Sc substituting for one Co atom at a depth of 4.1 Å in Al/Co-terminated CoAl(110) was studied in rev-vdW-DF2, where its perpendicular height of scandium measured from the outermost atoms of the clean surface equals -4.02 Å, its off-site displacement of Sc equals 0.12 Å, its nearest-neighbor Sc–Al distance equals 2.59 Å, its nearest-neighbor Sc–Co distance equals 2.73 Å, its q_Bader(Sc) equals 1.07 e and its maximal displacement magnitude among host atoms equals 0.27 Å.